Relaxed structures from a DFT study of these cases:
- C on O's site with added H near the interface of amorphous HfO2 on amorphous InGa3Zn2O8
- C on O's site near the interface of amorphous HfO2 on amorphous InGa3Zn2O8

They can include metastable forms and reference structures, such as a clean host or a free molecule. Learned potentials proposed many of the starting structures, and made any amorphous part.

A periodic cell (CGa30Hf40In10O159Zn20, charge +6), relaxed in r2SCAN:
260
Lattice="11 0 0 0 11 0 0 0 25.96" pbc="T T T"
O 6.458 8.324 0.021
Ga 0.945 4.875 0.235
O 0.662 1.302 0.403
Ga 1.95 9.3 0.587
O 4.522 10.834 0.647
O 4.726 5.682 0.722
Zn 5.035 1.735 0.941
O 3.545 8.352 0.946
O 10.403 5.835 1.01
O 0.553 8.111 1.034
In 9.786 2.399 1.058
O 7.887 9.856 1.369
O 1.984 5.632 1.632
Zn 7.48 0.734 1.782
Zn 7.219 7.897 1.791
O 7.351 5.728 1.859
In 9.96 9.754 1.861
O 3.318 1.858 1.977
Zn 2.806 3.752 2.002
O 1.234 10.34 1.984
Ga 1.528 1.256 2.099
O 6.488 2.493 2.114
Zn 5.936 4.378 2.091
Ga 4.669 9.718 2.127
O 0.931 3.079 2.426
In 3.729 6.62 2.423
Ga 0.72 6.795 2.417
O 9.493 0.831 2.494
O 9.077 7.618 2.493
Ga 9.14 5.572 2.587
O 9.181 3.678 2.657
O 5.418 8.048 2.803
O 5.922 0.049 2.987
O 4.251 4.511 3.102
O 1.929 7.818 3.445
O 3.558 10.197 3.534
Zn 4.246 1.095 3.57
O 10.829 5.715 3.617
Zn 7.79 2.797 3.651
Ga 1.725 9.78 3.773
Ga 0.364 3.97 3.948
O 1.302 0.757 4.047
O 10.363 9.596 4.004
In 10.181 0.679 4.542
In 8.964 8.041 4.541
O 3.895 6.529 4.604
Ga 6.785 10.754 4.556
Ga 5.543 7.857 4.661
O 8.616 5.843 4.784
O 7.117 8.992 4.756
Ga 3.742 4.487 4.913
O 8.1 1.033 5.011
O 3.851 2.325 4.983
O 6.603 3.511 4.963
O 10.466 2.776 5.082
O 1.89 4.277 5.082
Ga 2.681 7.685 5.406
Ga 7.117 5.081 5.63
O 1.808 9.295 5.584
In 2.061 1.62 5.79
O 6.246 6.628 5.788
O 5.793 0.41 5.988
O 4.495 8.62 6.088
Zn 5.355 2.608 6.207
O 9.781 7.752 6.429
Zn 0.149 9.057 6.474
O 10.908 0.127 6.557
Ga 9.469 5.976 6.569
O 4.414 4.331 6.698
Ga 4.524 10.315 6.767
Ga 7.665 1.176 6.871
Ga 10.483 3.061 6.909
Zn 1.644 4.952 6.949
O 2.042 6.918 6.949
O 2.983 0.236 7.144
O 10.712 4.855 7.213
O 8.014 5.009 7.264
O 1.23 2.635 7.358
Zn 5.573 7.368 7.383
O 8.265 10.531 7.57
O 9.178 2.07 7.741
O 6.499 2.24 7.852
Ga 9.974 0.163 8.132
Ga 1.975 10.35 8.429
O 0.317 9.416 8.539
O 5.281 10.323 8.491
Ga 4.301 4.512 8.582
O 7.027 7.907 8.584
Ga 2.716 7.079 8.665
O 2.477 5.02 8.802
O 4.512 6.611 8.79
Ga 7.069 9.689 8.751
In 7.747 3.826 8.94
Zn 5.175 1.309 8.969
Zn 1.896 2.365 9.118
O 3.025 8.962 9.104
O 3.857 2.717 9.304
O 5.879 4.538 9.547
O 2.049 0.535 9.809
O 10.209 0.385 9.946
O 7.368 0.035 10.005
O 1.363 6.956 10.007
In 6.354 6.583 10.086
Ga 0.24 8.412 10.111
O 0.757 3.406 10.311
O 8.227 5.55 10.268
Ga 4.229 9.716 10.298
Ga 1.554 5.083 10.495
O 8.575 2.829 10.638
Ga 8.71 1.016 10.705
O 4.768 0.581 10.822
O 9.494 8.002 10.783
O 5.892 9.042 10.956
Zn 0.855 0.223 11.246
In 3.789 2.445 11.454
O 3.054 4.468 11.576
Ga 6.361 10.813 11.554
Ga 9.201 5.649 11.747
O 0.716 9.266 11.679
In 10.529 3.113 11.91
O 0.066 5.517 11.874
C 9.034 8.302 11.947
O 5.54 6.537 11.996
O 3.524 9.225 12.067
Zn 7.353 3.16 12.282
O 8.769 9.451 12.345
O 7.699 1.016 12.43
Ga 4.492 5.159 12.498
O 10.739 1.115 12.612
O 5.468 3.462 12.605
Ga 1.988 8.388 12.634
O 2.529 1.277 12.679
O 8.747 7.254 12.715
Zn 5.322 8.323 12.794
O 8.921 4.167 12.932
O 2.452 6.628 13.067
O 5.617 10.624 13.225
Zn 3.661 10.758 13.332
Zn 9.386 0.004 13.397
O 0.959 3.455 13.551
Hf 0.908 5.374 13.813
Hf 1.271 1.522 14.307
O 4.408 5.287 14.384
Hf 6.551 0.822 14.534
O 1.954 8.555 14.498
Zn 8.47 6.825 14.705
O 5.126 8.108 14.741
O 7.489 2.705 14.833
O 10.154 5.689 14.767
O 4.955 2.025 15.032
Hf 3.423 7.063 14.993
O 8.292 10.902 15.018
O 2.757 10.968 15.03
Hf 5.776 3.937 15.09
O 0.188 10.875 15.097
O 10.251 2.264 15.229
O 7.344 5.283 15.276
Hf 9.116 4.002 15.431
O 1.896 5.705 15.529
O 2.33 2.34 15.815
O 5.532 10.604 15.784
O 8.044 8.012 16.073
Hf 1.424 9.607 16.189
Hf 9.618 0.684 16.269
Hf 4.012 0.899 16.491
Hf 6.235 8.857 16.55
O 0 8.009 16.668
O 2.784 7.873 16.786
O 0.111 4.208 16.941
O 5.572 3.992 17.032
O 8.542 4.297 17.339
Hf 0.958 6.313 17.27
O 5.469 7.079 17.347
Hf 1.821 3.201 17.509
O 10.489 10.356 17.556
O 2.596 10.622 17.576
O 5.727 1.165 17.728
Hf 6.904 5.607 17.788
Hf 9.247 8.494 17.776
O 7.714 9.878 17.78
O 9.218 1.734 17.919
O 3.436 2.095 18.195
O 2.383 5.034 18.168
O 5.238 9.466 18.293
O 0.678 1.951 18.521
O 8.267 6.888 18.609
Hf 3.82 8.004 18.59
Hf 10.028 3.637 18.737
Hf 5.366 2.875 18.876
O 10.788 5.772 18.86
O 1.719 7.538 19.043
Hf 10.133 0.479 19.317
Hf 6.494 10.948 19.302
O 6.116 4.836 19.394
Hf 2.815 0.471 19.535
O 10.2 8.405 19.571
O 7 2.102 19.814
O 3.951 6.506 19.848
O 4.718 0.908 20.137
O 8.818 4.517 20.052
Hf 1.833 5.655 20.104
O 3.261 9.467 20.084
O 0.881 10.772 20.098
O 8.459 10.775 20.169
O 0.788 3.925 20.252
Hf 9.522 6.446 20.436
O 9.863 2.14 20.523
O 4.329 3.439 20.528
Hf 0.992 8.778 20.633
O 6.251 9.762 21.042
O 2.404 1.69 21.165
Hf 7.796 3.201 21.332
Hf 4.868 5.293 21.294
O 0.472 6.765 21.324
O 8.173 7.652 21.332
Hf 0.596 2.393 21.594
O 2.748 5.539 21.857
Hf 4.471 9.018 21.933
Hf 8.21 9.595 21.868
O 6.774 4.855 21.974
O 10.443 9.458 21.98
Hf 4.329 2.013 22.09
O 5.432 7.162 22.11
O 2.401 8.39 22.16
O 9.238 5.574 22.388
O 6.358 2.123 22.512
O 4.238 10.941 22.546
O 8.833 2.801 23.028
O 4.382 3.972 22.973
Hf 7.372 6.623 22.969
O 0.616 3.532 23.19
Hf 1.764 6.745 23.184
O 0.537 0.961 23.264
O 8.81 10.735 23.516
O 7.403 8.635 23.555
Hf 10.799 10.159 23.808
Hf 9.731 4.413 23.97
O 4.406 8.901 24.035
O 3.29 1.733 24.091
O 0.5 8.209 24.08
Hf 7.25 2.139 24.429
O 5.971 5.909 24.502
O 3.241 6.317 24.464
O 6.194 0.273 24.65
O 0.432 5.795 24.57
Hf 4.033 10.844 24.589
Hf 1.375 2.176 24.714
O 8.691 6.4 24.718
Hf 4.295 4.437 24.871
O 2.038 10.29 25.015
O 8.184 3.833 25.218
Hf 7.632 9.941 25.194
O 5.577 2.951 25.427
Hf 4.796 7.428 25.366
Hf 10.311 7.347 25.47
O 9.727 9.373 25.533
O 10.811 3.493 25.57
O 2.48 3.79 25.69
O 8.331 1.15 25.887
Zn 7.34 5.432 25.901

A periodic cell (CGa30Hf40In10O159Zn20, charge +4), relaxed in r2SCAN:
260
Lattice="11 0 0 0 11 0 0 0 25.96" pbc="T T T"
O 6.382 8.367 0.032
Ga 0.929 4.876 0.19
O 0.651 1.358 0.362
Ga 1.909 9.319 0.522
O 4.448 10.901 0.629
O 4.618 5.694 0.733
Zn 4.951 1.8 0.921
O 0.625 8.035 0.861
O 3.53 8.406 0.898
In 9.752 2.428 0.989
O 10.369 5.814 0.953
O 7.792 9.925 1.365
O 1.932 5.585 1.639
O 7.28 5.809 1.71
Zn 7.4 0.818 1.771
Zn 7.201 7.921 1.78
In 9.88 9.785 1.821
O 1.121 10.351 1.885
O 3.263 1.923 1.988
Zn 5.828 4.505 2.03
Ga 1.479 1.286 2.068
Ga 4.633 9.723 2.069
O 6.334 2.576 2.16
Zn 2.772 3.8 2.15
Ga 0.608 6.795 2.313
O 9.149 7.732 2.312
O 9.449 0.859 2.434
O 0.879 3.118 2.443
In 3.594 6.75 2.414
O 9.05 3.69 2.504
Ga 9.02 5.574 2.501
O 5.387 8.061 2.804
O 5.866 0.035 2.959
O 4.204 4.67 3.211
O 1.819 7.834 3.272
O 3.444 10.159 3.42
Zn 4.164 1.018 3.558
Zn 7.7 2.914 3.605
O 10.701 5.78 3.57
Ga 1.595 9.702 3.658
Ga 0.353 4.089 3.934
O 1.225 0.754 3.975
O 10.387 9.6 3.974
O 8.27 6.008 4.256
In 10.137 0.755 4.448
Ga 6.821 10.632 4.449
In 9.14 7.903 4.473
O 3.812 6.782 4.644
Ga 5.621 7.834 4.656
O 7.229 8.889 4.686
O 8.091 0.94 4.946
O 3.726 2.123 5.018
O 10.336 2.93 4.98
Ga 3.623 4.878 4.965
O 6.82 3.574 5.137
O 1.8 4.565 5.09
O 1.77 9.4 5.518
Ga 7.357 5.237 5.604
Ga 2.856 7.966 5.675
In 2.011 1.307 5.831
O 6.139 6.551 5.831
O 5.869 0.271 5.907
Zn 5.228 2.772 5.979
O 4.611 8.708 6.194
O 10.848 0.187 6.465
O 9.816 7.771 6.456
Zn 0.138 9.159 6.518
O 4.256 4.398 6.625
Ga 7.462 1.109 6.732
Ga 10.419 3.273 6.771
Zn 1.578 5.19 6.953
Ga 4.698 10.382 6.983
O 2.086 7.129 7.113
O 1.077 2.546 7.21
O 3.047 0.154 7.272
O 10.708 4.963 7.398
O 8.065 5.313 7.358
Zn 5.761 7.458 7.427
O 6.304 2.279 7.546
O 9.057 2.272 7.564
Ga 9.566 6.4 7.63
O 8.241 10.734 7.818
Ga 9.938 0.523 7.995
Ga 4.181 4.391 8.5
O 0.48 9.46 8.517
In 7.558 3.689 8.593
Ga 2.1 10.357 8.629
O 5.578 10.482 8.599
O 4.606 6.619 8.702
O 2.433 5.006 8.774
Ga 2.886 7.136 8.785
O 7.127 7.908 8.795
Zn 1.755 2.35 8.92
Ga 7.204 9.713 9.034
O 3.77 2.602 9.139
Zn 5.398 1.465 9.173
O 3.245 9.026 9.202
O 5.793 4.475 9.355
O 9.922 7.034 9.393
O 10.195 0.839 9.772
Ga 0.318 8.177 9.857
O 1.992 0.575 9.988
In 6.286 6.387 10.034
O 7.144 2.215 10.072
O 1.71 6.99 10.203
Ga 8.578 1.18 10.516
O 8.114 4.957 10.472
O 1.144 3.165 10.559
Ga 1.723 5.042 10.579
Ga 4.051 9.706 10.699
O 7.771 10.527 10.682
O 4.717 0.529 10.896
Ga 9.468 6.096 10.965
Zn 0.516 0.053 11.151
In 3.203 2.228 11.204
O 5.703 9.044 11.29
O 3.272 4.371 11.443
O 0.375 9.104 11.457
O 0.066 5.297 11.568
Zn 7.298 3.534 11.726
Ga 6.254 10.776 11.714
O 5.378 6.425 11.832
O 8.747 2.155 12.085
In 10.679 3.146 12.094
O 3.146 9.477 12.275
Ga 4.544 4.99 12.554
C 9.052 7.186 12.604
O 0.064 1.073 12.708
Ga 1.65 8.444 12.651
O 5.894 3.766 12.933
Zn 5.825 7.929 12.896
O 2.825 1.418 12.998
O 2.075 6.642 13.006
O 7.916 7.509 13.086
O 5.929 0.213 13.408
O 10.056 7.252 13.39
Zn 3.896 10.829 13.539
Zn 9.317 1.049 13.605
O 9.581 4.387 13.577
O 1.105 3.579 13.665
Hf 0.444 5.466 13.817
Hf 1.363 1.559 14.374
O 4.297 5.32 14.381
O 1.751 8.577 14.51
O 5.054 7.987 14.628
Hf 3.171 7.039 14.844
O 8.341 0.056 14.932
Zn 8.514 6.879 15.04
O 7.479 2.743 15.129
Hf 5.781 4.024 15.08
O 2.752 10.971 15.123
Hf 6.523 0.923 15.239
O 4.876 2.142 15.183
O 10.176 2.143 15.174
O 0.283 10.895 15.214
O 1.721 5.745 15.419
O 7.307 5.381 15.528
Hf 9.152 3.891 15.574
O 10.135 5.779 15.57
O 5.252 10.457 15.82
O 2.214 2.283 16.079
O 7.898 8.278 16.197
Hf 1.461 9.592 16.29
Hf 9.72 0.487 16.358
Hf 5.957 8.638 16.367
Hf 3.868 0.938 16.553
O 2.988 8.023 16.674
O 10.992 7.992 16.758
O 0.038 3.916 17.067
O 5.558 4.039 17.094
Hf 0.574 6.057 17.059
O 5.406 6.997 17.388
O 5.898 1.182 17.506
O 8.476 4.236 17.532
O 10.851 10.302 17.633
O 2.737 10.545 17.698
Hf 1.807 3.144 17.819
Hf 6.898 5.594 17.804
Hf 9.313 8.546 17.813
O 9.545 1.752 17.909
O 8.387 10.382 17.869
O 2.227 5.12 18.031
O 3.526 2.115 18.267
O 5.493 9.387 18.299
O 8.287 6.938 18.585
Hf 3.806 8.065 18.579
O 1.002 1.619 18.826
Hf 5.437 2.888 18.825
Hf 9.923 3.612 18.846
O 10.735 5.787 18.904
O 1.736 7.696 19.089
Hf 10.098 0.346 19.331
Hf 6.518 10.954 19.334
O 6.14 4.825 19.462
Hf 2.753 0.476 19.575
O 10.141 8.516 19.645
O 7.077 2.124 19.733
O 3.896 6.467 19.746
O 4.799 0.893 20.035
O 0.903 3.858 20.031
Hf 1.8 5.76 19.966
O 3.349 9.49 20.131
O 8.802 4.569 20.176
O 0.853 10.754 20.335
O 8.401 10.882 20.356
O 9.87 2.132 20.476
O 4.39 3.41 20.511
Hf 9.477 6.511 20.455
Hf 0.987 8.783 20.682
O 6.233 9.766 21.054
O 2.475 1.703 21.225
Hf 4.82 5.3 21.242
Hf 7.722 3.222 21.327
O 0.431 6.774 21.302
O 8.084 7.677 21.327
Hf 0.627 2.351 21.482
O 2.694 5.544 21.758
Hf 4.471 9.042 21.92
Hf 8.182 9.617 21.927
O 6.719 4.859 22.024
O 10.338 9.428 22.048
Hf 4.334 2.041 22.088
O 5.378 7.163 22.071
O 2.386 8.389 22.177
O 9.209 5.662 22.401
O 6.349 2.107 22.494
O 4.244 10.971 22.533
O 4.33 3.988 22.946
O 8.793 2.822 22.986
Hf 7.325 6.638 22.955
O 0.566 3.532 23.061
Hf 1.729 6.722 23.134
O 0.504 0.968 23.206
O 7.343 8.647 23.588
O 8.761 10.781 23.572
Hf 10.767 10.177 23.818
Hf 9.714 4.423 23.909
O 0.456 8.21 24.036
O 4.371 8.921 24.034
O 3.275 1.754 24.084
Hf 7.231 2.147 24.406
O 3.207 6.325 24.423
O 0.397 5.791 24.518
O 5.91 5.926 24.494
O 6.149 0.297 24.648
Hf 1.343 2.198 24.64
Hf 3.998 10.864 24.567
O 8.636 6.412 24.695
Hf 4.245 4.453 24.844
O 1.984 10.319 24.956
O 8.182 3.826 25.18
Hf 7.574 9.965 25.21
Hf 4.755 7.441 25.345
O 5.56 2.984 25.401
Hf 10.273 7.357 25.426
O 10.79 3.5 25.491
O 9.688 9.389 25.544
O 2.429 3.813 25.59
Zn 7.31 5.413 25.817
O 8.27 1.185 25.899

A periodic cell (CGa30Hf40In10O159Zn20, charge -2), relaxed in r2SCAN:
260
Lattice="11 0 0 0 11 0 0 0 25.96" pbc="T T T"
O 6.297 8.404 0.016
Ga 0.87 4.838 0.176
O 0.638 1.32 0.358
Ga 1.815 9.349 0.537
O 4.319 0.007 0.643
O 4.431 5.833 0.627
O 0.513 8.063 0.821
O 10.287 5.829 0.935
O 3.464 8.49 0.872
Zn 4.834 1.91 1.014
In 9.743 2.42 1.077
O 7.727 9.964 1.316
Zn 7.311 0.825 1.735
O 1.839 5.484 1.658
O 7.127 5.767 1.786
Zn 7.059 7.938 1.791
In 9.803 9.794 1.811
O 1.052 10.361 1.924
Ga 1.419 1.28 2.12
Ga 4.513 9.76 2.064
O 3.179 2.014 2.154
O 6.334 2.493 2.2
Ga 0.545 6.757 2.256
O 8.992 7.749 2.306
O 0.604 3.016 2.358
In 3.522 6.726 2.394
O 9.367 0.861 2.488
Ga 8.902 5.624 2.526
O 8.959 3.727 2.558
Zn 2.622 3.816 2.674
Zn 5.989 4.381 2.697
O 5.239 8.053 2.848
O 5.771 10.991 2.987
O 1.768 7.841 3.099
O 4.221 4.869 3.355
O 3.35 10.154 3.445
O 10.606 5.806 3.54
Zn 4.075 0.98 3.686
Ga 1.535 9.634 3.711
Zn 7.845 2.692 3.758
Ga 0.125 4.05 3.856
O 10.323 9.611 3.934
O 1.201 0.754 4.054
O 8.2 6.043 4.295
In 10.128 0.734 4.539
O 1.865 4.241 4.526
In 9.071 7.939 4.482
Ga 6.753 10.639 4.482
Ga 5.459 7.861 4.712
O 7.118 8.873 4.662
O 6.53 3.709 4.772
O 3.48 6.878 4.846
O 8.037 0.982 4.932
O 10.175 2.952 4.997
Ga 3.412 5.039 5.135
O 3.7 1.999 5.205
Ga 7.244 5.191 5.576
O 1.622 9.274 5.554
O 5.915 6.432 5.732
O 5.881 0.251 5.964
In 1.931 1.286 6.011
Zn 5.109 2.932 6.061
Ga 2.779 8.004 6.106
O 4.584 8.686 6.296
O 9.791 7.881 6.404
O 10.869 0.316 6.546
Zn 0.044 9.296 6.696
Ga 7.483 1.098 6.839
Ga 10.398 3.408 6.791
O 4.062 4.513 6.772
O 10.585 5.178 7.134
Ga 4.746 10.366 7.085
O 3.034 0.008 7.345
O 1.045 2.69 7.278
O 7.99 5.108 7.256
O 6.332 2.409 7.439
Zn 5.699 7.232 7.445
O 9.101 2.26 7.519
Ga 9.128 6.604 7.576
O 2.071 7.419 7.685
O 8.375 10.679 7.694
O 7.473 7.668 8.107
Ga 9.935 0.61 8.222
Zn 0.921 5.887 8.229
O 0.406 9.802 8.628
O 5.799 10.384 8.556
Ga 4.212 4.642 8.697
In 7.717 3.554 8.829
Ga 7.48 9.395 8.847
O 4.569 6.65 8.885
Ga 2.197 10.334 8.865
Zn 1.693 2.663 9.013
Zn 5.477 1.562 9.095
O 3.721 2.854 9.076
O 10.276 6.899 9.11
Ga 2.876 7.388 9.433
O 5.946 4.544 9.454
O 3.478 9.183 9.505
O 2.371 5.459 9.559
O 7.319 1.685 9.694
O 1.948 0.768 9.934
Ga 10.707 8.672 9.98
O 9.982 0.972 10.053
O 9.306 4.027 10.111
O 8.949 9.278 10.09
In 6.354 6.518 10.234
O 6.418 8.833 10.445
Ga 9.587 5.82 10.565
O 1.357 7.859 10.579
Ga 4.896 9.908 10.596
O 4.862 0.732 10.715
O 1.211 3.117 10.804
Ga 8.293 0.915 10.971
In 3.335 2.03 11.111
Zn 0.538 0.462 11.182
Ga 1.859 4.847 11.359
C 8.13 6.637 11.447
O 0.028 5.321 11.662
Ga 7.929 8.653 11.714
O 3.515 4.016 11.761
O 0.082 9.623 11.831
In 10.226 3.109 11.915
O 4.944 6.645 11.86
O 7.809 10.614 12.194
O 4.447 9.402 12.309
O 8.358 2.066 12.454
Ga 1.115 8.095 12.47
Ga 4.784 5.004 12.552
Zn 7.782 5.215 12.757
O 2.044 6.361 12.807
O 2.865 1.035 12.868
O 0.039 1.311 12.887
Zn 5.579 8.061 13.106
O 6.259 4.146 13.227
O 1.113 3.739 13.446
Zn 10.226 10.452 13.377
O 10.595 7.492 13.467
O 7.418 8.374 13.537
Zn 3.396 10.274 13.546
O 9.415 4.381 13.653
Hf 0.158 5.553 13.802
Hf 7.445 0.935 13.954
O 2.11 8.666 14.024
Hf 1.693 2.017 14.11
O 4.156 5.221 14.353
Zn 8.924 7.646 14.48
Hf 3.101 6.914 14.639
O 8.797 10.732 14.726
O 5.733 1.941 14.806
O 4.856 7.899 14.93
O 0.259 10.519 15.065
Hf 5.389 3.882 15.172
O 6.074 10.539 15.193
O 8.573 2.196 15.267
O 1.571 5.713 15.301
O 3.042 10.806 15.396
O 3.169 2.74 15.476
O 10.007 5.921 15.59
O 7.098 4.986 15.676
O 0.651 1.893 15.843
Hf 8.952 4.157 15.779
Hf 9.931 0.815 16.067
Hf 1.523 9.441 16.104
Hf 4.697 0.685 16.179
O 7.997 7.849 16.17
Hf 6.171 8.786 16.265
O 2.644 7.659 16.566
O 10.934 8.086 16.761
O 10.928 4.024 16.95
Hf 0.602 6.174 17.006
Hf 1.879 2.966 17.147
O 5.3 4.006 17.181
O 4.747 9.787 17.465
O 9.965 10.385 17.526
O 5.472 7.224 17.567
O 6.01 1.198 17.659
O 8.419 4.291 17.722
Hf 6.776 5.604 17.831
Hf 9.066 8.49 17.784
O 3.49 1.812 17.883
O 9.537 1.84 17.862
O 2.085 10.102 17.871
O 2.138 4.83 17.965
O 7.347 9.625 17.954
Hf 3.664 8.112 18.347
O 1.038 1.787 18.635
O 8.19 6.823 18.716
Hf 5.265 2.802 18.84
Hf 10.077 3.64 18.848
O 10.738 5.748 18.859
O 1.674 7.546 19.004
Hf 10.149 0.461 19.227
Hf 6.525 0.004 19.282
Hf 2.686 0.477 19.311
O 6.119 4.719 19.503
O 3.846 6.431 19.617
O 10.109 8.402 19.569
O 6.96 2.088 19.822
Hf 1.797 5.644 19.866
O 4.666 0.929 19.983
O 3.412 9.436 20.003
O 8.438 10.81 20.126
O 0.809 10.751 20.183
O 0.742 3.927 20.302
O 8.883 4.504 20.254
O 4.169 3.439 20.444
Hf 9.449 6.476 20.43
O 9.876 2.092 20.462
Hf 0.92 8.747 20.502
O 6.199 9.781 20.957
O 2.376 1.594 21.13
Hf 4.734 5.339 21.172
Hf 7.613 3.299 21.286
O 0.397 6.766 21.252
O 8.071 7.681 21.334
Hf 0.58 2.331 21.503
O 2.66 5.59 21.704
Hf 4.397 9.064 21.829
Hf 8.151 9.62 21.82
O 10.296 9.456 21.946
Hf 4.204 2.03 22.021
O 6.632 4.917 22.015
O 5.305 7.198 22.001
O 2.301 8.437 22.078
O 6.221 2.154 22.503
O 9.133 5.706 22.472
O 4.234 10.977 22.506
O 8.681 2.837 22.95
O 4.238 3.993 22.917
Hf 7.257 6.669 22.967
Hf 1.639 6.762 23.039
O 0.462 3.485 23.12
O 0.44 0.939 23.212
O 7.246 8.7 23.512
O 8.704 10.761 23.489
Hf 10.699 10.153 23.748
Hf 9.636 4.39 23.898
O 3.168 1.714 24.01
O 0.349 8.196 23.962
O 4.277 8.947 23.977
O 3.124 6.381 24.323
Hf 7.103 2.2 24.402
O 0.323 5.787 24.499
O 5.824 5.968 24.465
Hf 3.935 10.865 24.549
Hf 1.268 2.18 24.646
O 6.084 0.308 24.659
Hf 4.148 4.508 24.818
O 8.482 6.506 24.766
O 1.916 10.289 24.933
O 8.034 3.905 25.108
Hf 7.52 9.975 25.155
Hf 4.649 7.471 25.319
O 5.432 3.009 25.407
Hf 10.194 7.342 25.384
O 10.679 3.487 25.52
O 2.332 3.824 25.455
O 9.62 9.405 25.498
O 8.23 1.248 25.856
Zn 7.133 5.418 25.882
